First-principles data

Compound, Symmetry, Method, Bulk elastic modulus [GPa]
ZrCoRuSi2, I-4m2, r2SCAN, 199
cubic Laves phase LaRh2, -, r2SCAN, 146
Y5Au, C2/m, r2SCAN, 46
SrZn2(AsO4)2, P21/c, r2SCAN, 63
Ca8Au2N3, C2/m, r2SCAN, 47
ordered MnSb0.5As0.5, P-6m2, r2SCAN, 57
HTeO3, Pna21, r2SCAN+rVV10, 49
ZrPd2Zn, Fm-3m, r2SCAN, 156